First-principles data

Task: estimate the r²SCAN+rVV10 result for hexagonal K5AuP2 (P63/mmc).
Answer: K 3p PDOS per atom integrated over occupied states 6.0, occupied K 3p band center relative to the valence band maximum -14.96 eV, Au 5d PDOS per atom integrated over occupied states 9.7, occupied Au 5d band center relative to the valence band maximum -4.12 eV, P 3p PDOS per atom integrated over occupied states 4.6 and occupied P 3p band center relative to the valence band maximum -1.12 eV

Task: estimate the r²SCAN+rVV10 result for hexagonal LaAu3(CN)6·3H2O (P63/mcm).
Answer: La 5d PDOS per atom integrated over occupied states 1.2, occupied La 5d band center relative to the valence band maximum -5.23 eV, La 4f PDOS per atom integrated over occupied states 0.2, occupied La 4f band center relative to the valence band maximum -4.39 eV, Au 5d PDOS per atom integrated over occupied states 9.5 and occupied Au 5d band center relative to the valence band maximum -3.28 eV